[r²SCAN-D4//ωB97X-D3(BJ)] gaseous HfI, name: hafnium monoiodide (remark: not checked against measurements): EA_adiab = 1.01 eV
[r²SCAN-D4//ωB97X-D3(BJ)] Mo(CO)₃⁺ formation from gas-phase MoCl(CO)₃ (e⁻ + MoCl(CO)₃ → Mo(CO)₃⁺ + Cl + 2e⁻) (remark: not checked against measurements): minimum energy thermochemically required for the reaction at 0 K = 11.87 eV
[r²SCAN+rVV10] layered hexagonal ZnO co-doped with 25 cat% Li and 25 cat% Sc, held flat, zero stress, one Zn₂₄Li₁₂Sc₁₂O₄₈ special quasirandom structure (SQS) (remark: not checked against measurements): cell parameter a = 3.485 Å, c-axis lattice constant = 4.354 Å
[ωB97X-D3(BJ)] gaseous AlMe(OiPr)⁺, singlet, cation of: isopropoxo(methyl)aluminium: Al–C distance (center to ligand) = 1.902 Å, Al-O internuclear distance = 1.597 Å, ∠C–Al–O = 179 °
[r²SCAN+rVV10] α-cristobalite SiO₂(101) at a single-silanol coverage of 4.9 groups/nm², etch step (*O)3Si(CF3) + HF(g) + H2O(g) → (*O)2SiF(CF3) + *OH + H2O(g) (HF breaking the Si-O back bond, with H2O as the proton's relay), A_cell = 1.63 nm² (remark: this method missed its lab check on barriers; a better way to the gas may need less; a lower path may exist; the saddle may be that of another motion): effective barrier (largest energy rise from an earlier to a later state along the pathway, including desorption) = 2.19 eV
[rev-vdW-DF2//r²SCAN+rVV10] bulk ZrF4 (space group C2/c), etch reaction ZrF4(s) + 2 Hdmae(g) → ZrF2(dmae)2(g) + 2 HF(g) (dmae = 2-dimethylaminoethoxide) (remark: only r2SCAN+rVV10 has a lab check's verdict): net reaction energy per atom removed = 1.75 eV
[scalar-relativistic LDA] an isolated pair of neutral Ca and Hg atoms, lowest electronic state found, relative to the separate atoms (remark: not checked against measurements): pair interaction energy at an interatomic distance of 0.3 Å = 9103.6 eV, pair interaction energy at an interatomic distance of 0.35 Å = 6117.2 eV, pair interaction energy at an interatomic distance of 0.4 Å = 4218.6 eV, pair interaction energy at an interatomic distance of 0.45 Å = 2983.7 eV, pair interaction energy at an interatomic distance of 0.5 Å = 2169.1 eV, pair interaction energy at an interatomic distance of 0.6 Å = 1223.9 eV
[LAK on r²SCAN geometries] amorphous InGaZnO₄ quenched at 270 K/ps, Zn atom (bonded to 5 O; to 4 O without the defect; 2.97 Å from the defect) at interstitial H (charge -1; as H on metal; nearest metals Zn at 1.7 Å, Zn at 1.7 Å, Zn at 2.4 Å, Zn at 2.5 Å and Zn at 3.0 Å) (remark: such values missed their lab check; a learned potential made the glass; usually not the lowest form at this charge; the sign means little, as η is near 1): ⁶⁷Zn quadrupole coupling constant (C_Q) = -25.2 MHz
[HSE06 + Boltzmann transport with a constant mean free path] WC-type molybdenum monocarbide, geometry optimized at the r²SCAN level (remark: the same calculation in r2SCAN missed its lab check): ordinary Hall coefficient for B ∥ a and ωcτ ≪ 1 at 295 K (RH < 0 for electrons) = 5.26 ×10⁻¹⁰ m³/C, low-field ordinary Hall coefficient RH at 295 K for B ∥ c = 7.27 ×10⁻¹⁰ m³/C, orientation-averaged normal Hall coefficient at 295 K (low field, negative for n-type conduction) = 5.93 ×10⁻¹⁰ m³/C
[r²SCAN] orthorhombic Pca2_1 Hf₀.₅Zr₀.₅O₂ with Gd and Sc on 6.25% and 6.25% of the cation sites and compensating V_O on 3.12% of the O sites, zero stress, one Hf₁₄Zr₁₄Gd₂Sc₂O₆₂ special quasirandom structure (SQS) (remark: not checked against measurements; the polar phase is strongly distorted): isotropic aggregate bulk modulus, (KV + KR)/2 = 198 GPa, GH = 86 GPa
[rev-vdW-DF2] CoI₂(ads) on CoAl(110) with Al/Co termination (remark: this method missed its lab check on binding energies): harmonic free energy of adsorption at 10 Pa and 200 °C = -2.68 eV, harmonic free energy of adsorption at 10 Pa and 300 °C = -2.40 eV, harmonic free energy of adsorption at 10 Pa and 400 °C = -2.13 eV
[r²SCAN-D4//ωB97X-D3(BJ)] reaction MoCl₄(NH₂)(g) → MoCl₄(g) + NH₂(g) (remark: not checked against measurements): bond dissociation energy at 0 K = 2.20 eV
[GGA-PBEsol] rs-MgO, (111) film at 0% biaxial strain, space group Fm-3m (remark: not checked against measurements): lowest optical phonon frequency ω(Γ) for the 16-atom cell with no LO-TO correction = 273 1/cm, maximum optical phonon frequency at Γ (16-atom cell, LO–TO splitting neglected) = 560 1/cm
[HSE06 + Boltzmann transport with a constant mean free path] Ta2Te3 (space group C2/m), r2SCAN structure, axes b < c < a (remark: the same calculation in r2SCAN missed its lab check; without dispersion, so weakly bound layers or chains may lie too far apart; so anisotropic that a polycrystal's value can lie far from the mean): orientation-averaged normal Hall coefficient at 295 K (low field, negative for n-type conduction) = -11.5 ×10⁻¹⁰ m³/C
[RPBE at r²SCAN's lattice] monoclinic ordered Hf₀.₅Zr₀.₅O₂ (space group No. 7), Mg–C complex (MgHf–CO), orthorhombic (polar), (001) planes occupied alternately by Hf and Zr, defect charge +2, O site with CN = 3, C1 local symmetry: average distance between the defect C atom and 2 neighboring O atoms = 1.320 Å
[r²SCAN+rVV10] TiC/Al₀.₆₇Sc₀.₃₃N/TiC stack in short circuit ((0001)-oriented wurtzite film, Ti-terminated (111) electrodes), 8 cation monolayers, zigzag-chain minority-cation order, rs-TiC epitaxially strained to the film, abrupt interfaces, single-domain state, values for the interface that P points away from (remark: not checked against measurements; the electrode is strained by up to 7.1%): height of the first electrode layer above the film's outermost cations = 2.54 Å, buckling of the first electrode layer = 0.05 Å, net Bader charge on the half of the electrode adjacent to the interface = 4.55 e/nm², average Bader charge of the film's outermost N atoms = -2.13 e, height of the film's outermost N atom relative to its last cation plane = 0.58 Å